Computed values

DD-RSH-CAM predicts that aluminum-site arsenic in ScAl7N8 (Cm, No. 8) (ordered alloy, Wyckoff position 2a, coordinated by 4 N at an average distance of 1.91 Å) has a closest arsenic–nitrogen distance, charge state -4 of 2.04 angstrom and a magnitude of the As displacement from its lattice site for defect charge -4 of 0.94 angstrom.

r²SCAN predicts that As on N's site in wurtzite AlN (P63mc) has a closest arsenic–nitrogen distance, charge state +6 of 1.87 angstrom, a magnitude of the As displacement from its lattice site for defect charge +6 of 1.44 angstrom, a closest arsenic–aluminum distance, charge state +2 of 2.29 angstrom, a magnitude of the As displacement from its lattice site for defect charge +2 of 0.18 angstrom, a closest arsenic–aluminum distance, charge state 0 of 2.21 angstrom and a magnitude of the As displacement from its lattice site for defect charge 0 of 0.04 angstrom.